Simulation summary

Crystal  Functional  Remark  Enthalpy of reaction at 298 K [kJ mol⁻¹]
the gas-phase protolysis SiCl4 + PH3 → PH2SiCl3 + HCl  r²SCAN-D4//ωB97X-D3(BJ)  -  64.2
gas-phase reaction HfCl2F2 + HF → HfClF3 + HCl  r²SCAN-D4//ωB97X-D3(BJ)  the same calculation in ωB97M-V missed its lab check on transition metals' reaction enthalpies  -25.1